Computed values

According to GGA-PBE, Cd5Au2I10Br2 in C2 has a formation energy of -0.54 eV per atom.
According to GGA-PBE, La2YScO6 in P2_1/c, no. 14 has a formation energy of -3.48 eV per atom.
According to r2SCAN meta-GGA, La2BiO3Br3 in P2_1/m, no. 11 has a formation energy of -2.62 eV per atom.
According to r2SCAN+rVV10, Tl2AuNbO4 in Amm2, no. 38 has a formation energy of -1.62 eV per atom.
According to HSE06 hybrid DFT, Cs2ThF6 in C2/m, no. 12 has a formation energy of -3.69 eV per atom.
At the r2SCAN meta-GGA level, Hg2RhTaO6 in R3, no. 146 shows a formation energy of -1.38 eV per atom.
At the r2SCAN meta-GGA level, Ti3AlC2 MAX phase shows a formation energy of -0.88 eV per atom.
At the r2SCAN+rVV10 level, SiHCl3 in Pnma shows a formation energy of -1.14 eV per atom.
According to r2SCAN meta-GGA, LiYScIr in P4/nmm has a formation energy of -0.62 eV per atom.
According to r2SCAN meta-GGA, KPdF4 in P2_1/c, no. 14 has a formation energy of -2.07 eV per atom.
At the r2SCAN meta-GGA level, HfPdSi in Pnma shows a formation energy of -0.98 eV per atom.
According to r2SCAN meta-GGA, Cu2BeGeSe4 in I-42m, no. 121 has a formation energy of -0.43 eV per atom.
At the GGA-PBE level, TlFeBr3 in Amm2, no. 38 shows a formation energy of -0.61 eV per atom.
According to r2SCAN meta-GGA, Na2CuFe3O8 in Pm, no. 6 has a formation energy of -1.43 eV per atom.
According to r2SCAN+rVV10, MgMn4Se5 in Cmcm, no. 63 has a formation energy of -1.02 eV per atom.
In the lab, GeS2 (phase not stated) shows a formation enthalpy of -125.4 kJ/mol, or -0.4332 eV/atom (298 K). According to r2SCAN meta-GGA, GeS2 in I-42d, no. 122 has a formation energy of -0.40 eV per atom.
At the r2SCAN+rVV10 level, Cs2NaAs7 in P2_1, no. 4 shows a formation energy of -0.42 eV per atom.
At the GGA-PBE level, NaSrAs in P-62m shows a formation energy of -0.88 eV per atom.
At the GGA-PBE level, AgInI4 in C2 shows a formation energy of -0.45 eV per atom.
According to r2SCAN meta-GGA, Sc3MgCo2 in P4/mmm, no. 123 has a formation energy of -0.26 eV per atom.
At the r2SCAN+rVV10 level, Ba2SnTe3 in Imm2, no. 44 shows a formation energy of -1.45 eV per atom.
At the GGA-PBE level, CuSe3Br in Pmna, no. 53 shows a formation energy of -0.15 eV per atom.
As measured, Cs2ZrCl6 (Fm-3m) has a formation enthalpy of -1992 kJ/mol (298 K). According to r2SCAN+rVV10, Cs2ZrCl6 in P-3m1, no. 164 has a formation energy of -2.40 eV per atom.
At the r2SCAN+rVV10 level, W2Se7 in P3m1 shows a formation energy of -0.33 eV per atom.